DFT results

formula  space group  case  theory  remark  result
hydrogen-passivated Si(100)-2×1 surface with one hydrogen atom on each dimer atom  -  etch step (*Si)2(*SiH)SiH + HCl(g) → (*Si)2SiHCl + *SiH2 (HCl breaking the Si-Si dimer bond; doped with P; P in place of a subsurface Si, two bonds from the site), computational cell spanning 1.18 nm² in the surface plane  r²SCAN+rVV10  this method missed its lab check on barriers; a state is metallic, and so sensitive to the k-mesh; for very heavy doping, and the dopant's effect is uncertain by about 0.1 eV  energy barrier from the adsorbed reactants to the transition state 1.25 eV; E_TS (relative to separated reactants) 1.10 eV; ΔE‡_rev 1.88 eV; effective activation energy E_a,eff (greatest rise from any state to any later state) 1.25 eV
chromium–ruthenium neutral-atom pair in isolation  -  lowest electronic state found, classical scattering, repulsive part of the potential, vs. center-of-mass energy  scalar-relativistic LDA  not checked against measurements  MTCS at 100 eV 3.52 Å²; MTCS at 300 eV 2.33 Å²; MTCS at 1000 eV 1.35 Å²; MTCS at 3000 eV 0.706 Å²
cleavage of the Si–O bond by H2SO4 in water for the Si(OH)3-OSiH3 cluster model of SiO2  -  microsolvated by 3 additional H2O, c(preassociated etchant) = 1 mol/L, associative path  PBE0-D3(BJ)/SMD//B3LYP-D4  this method missed its lab check  G(reactant complex) − G(separated reactants) at 25 °C 7.2 kJ/mol; Gibbs free energy of the intermediate (adduct) relative to the separated reactants at 25 °C 64.1 kJ/mol; Gibbs free energy of TS2 (Si–O bond cleavage) relative to the separated reactants at 25 °C 69.2 kJ/mol; ΔG(separated reactants → product complex) at 25 °C 32.9 kJ/mol
tetragonal (P42/nmc) phase of ZrO2 doped with Sr on 3.12% of cation sites, with 1.56% of the O sites vacant for charge compensation  -  stress-free, Zr31SrO63 SQS supercell, one configuration  r²SCAN+rVV10  not checked against measurements  arithmetic mean of the Voigt and Reuss bulk moduli 187 GPa; shear modulus (Voigt–Reuss–Hill average) 68 GPa
InGaZnO4 (amorphous, low density, 5.53 g/cm³)  -  O atom (neighbours Ga at 1.80 Å (which has 4 O), Zn at 1.95 Å (4 O), In at 2.08 Å (3 O); 1.72 Å from the defect) at an O vacancy (charge 0; the missing O was bonded to 3 In and 1 Ga; nearest metals In at 2.2 Å, Ga at 2.2 Å, In at 2.4 Å, In at 2.8 Å and In at 3.0 Å)  HSE06 ΔSCF on r²SCAN geometries  not checked against measurements; a learned potential made the glass  O 1s chemical shift in binding energy, referenced to the average of all O sites in the defect-free film 0.55 eV
W (110), bare  -  MoOCl4 adsorbed on a full inhibitor layer of aniline (bound by aniline → C6H6N* + ½ H2; 2.0 per nm²), cell footprint 1.48 nm², gas pressure set to 10 Pa  transition-state theory on r²SCAN+rVV10  not checked against measurements; with estimated vibrations  log10 of the equilibrium fractional coverage by the intact molecule at 400 °C, ignoring reactions 0.0
one F atom on free-standing graphene with a single C vacancy  -  -  r²SCAN+rVV10  r2SCAN+rVV10 missed the one such barrier measured  transition-state energy for permeation relative to the free atom -1.69 eV; energy relative to ½ F2 (at the transition state for passing through) -0.85 eV
(100) crystal plane of beta-phase ZrF4, as a surface  -  reaction ZrI* + F* + SiI4(g) → ZrI2* + SiFI3(g) at a top Zr atom (originally bonded to 6 F), simulation cell with a 1.54 nm² cross-section parallel to the surface  RPBE//r²SCAN+rVV10  not checked against measurements  ΔE_rxn for the ligand-uptake step 0.54 eV
the gas-phase dissociative ionization e⁻ + GaBr3(SMe2) → GaBr2(SMe2) + Br⁺ + 2 e⁻  -  -  r²SCAN-D4//ωB97X-D3(BJ)  not checked against measurements  reaction threshold energy from thermochemistry at 0 K 15.53 eV
bare RuAl(110) surface  -  surface Ru atom (bonded to 6 Al and 4 Ru, and to F and Si of the adsorbate; level with the adsorbate-free surface's top heavy atom) beside intact adsorbed SiF4, θ = 1.00 nm⁻²  PBEsol ΔSCF on r²SCAN+rVV10 geometries  its lab check passed, but had no case like this; partly dissociated, with a bond stretched by over 18%; its calibration, in a metal, may not carry over; at best metastable, as a reacted form is lower  binding energy E_b of the ruthenium 3d5/2 level with respect to the Fermi energy after calibration to one experimental line 278.60 eV
Ir (iridium)  Fm-3m, No. 225  unsupported (110) film with a thickness of 1.09 nm, made, 8 atomic layers thick, top surface covered by an ordered nitrogen overlayer at 9.5 atoms nm⁻², T = 300 K, current ∥ [001]  RPBE on rescaled r²SCAN geometries  not checked against measurements  ballistic conductance divided by width (G_b/W) 14.0 G₀/nm; specific ballistic conductance G_b/A 0.989 ×10¹⁵ S/m²; specific ballistic conductance (G/A) divided by its bulk value 0.492; electrical conductivity normalized to the bulk value for the same constant relaxation time 0.205
a-In-Zn-O (cation ratio In:Zn = 1:2)  -  Zn atom (bonded to 4 O; 3.69 Å from the defect) at interstitial H (charge -1; as H on metal; nearest metals Zn at 1.7 Å, Zn at 1.8 Å, In at 2.1 Å, Zn at 3.1 Å and Zn at 3.7 Å)  LAK on r²SCAN geometries  such values missed their lab check; a learned potential made the glass; usually not the lowest form at this charge  ⁶⁷Zn quadrupole coupling C_Q (eQV_zz/h) 42.6 MHz
amorphous indium gallium zinc oxide with an atomic ratio of In:Ga:Zn = 4:1:1  -  O atom (neighbours In at 2.17 Å (which has 6 O), In at 2.20 Å (6 O), In at 2.35 Å (6 O), In at 2.36 Å (5 O); 3.47 Å from the defect) at an O vacancy holding one H (charge -1; as H on metal; the missing O was bonded to 4 In; nearest metals In at 1.8 Å, In at 2.0 Å, In at 2.6 Å, In at 2.8 Å and In at 3.4 Å)  DFT-r2SCAN  such values missed their lab check; a learned potential made the glass; it may ionize in a larger cell; metals trap two of the electrons, and in HSE06 such forms are almost never as stable as charge +1  ¹⁷O quadrupole coupling constant (C_Q) 2.14 MHz; η (EFG) 0.78
gas-phase ion-pair formation e⁻ + Si(NMe2)(OEt) → Si(OEt)⁺ + NMe2⁻ + e⁻  -  -  CCSD(T)//ωB97X-D3(BJ)  not checked against measurements  reaction threshold energy from thermochemistry at 0 K 9.59 eV
rutile-phase TiO2 containing 2 La in place of Ti and 1 vacant O site per 8 formula units  -  (001) film at a biaxial strain of 0%, lowest-energy atomic arrangement found, space group P1, ideal rutile basis with a ≤ b  DFT (LDA)  not checked against measurements; the rutile cell is partly reconstructed  cell length a 4.974 Å; b-axis lattice constant 5.042 Å; unit cell parameter c 3.060 Å; V per formula unit 37.31 Å3; largest deviation of α, β or γ from 90° 12.3 degrees
wurtzite GaN  P63mc  Mn on Ga's site, charge -1, spin 5/2, about C3v symmetry, nucleus: Ga with 4 N at 1.90 to 1.96 Å, 3.19 Å from the atom with the most spin, mean of 6 alike  PBEsol on HSE06 geometries  -  nuclear quadrupole coupling constant (NQCC) of gallium-69 -11.9 MHz; N↑ − N↓ in the atom's Voronoi cell 0.015 electrons